Calculated properties

BiPbO2F (space group P21/m), (100)-oriented surface, 12.3 Å film
functional: HISS
remark: doubtful: it includes the strain energy of another functional's geometry
specific surface energy: 0.25 J/m^2

RuB2 (space group Pmmn), Y substituting for Ru, 1 in 8
functional: TM
remark: doubtful: it includes the strain energy of another functional's geometry
ΔE_sub: 3.07 eV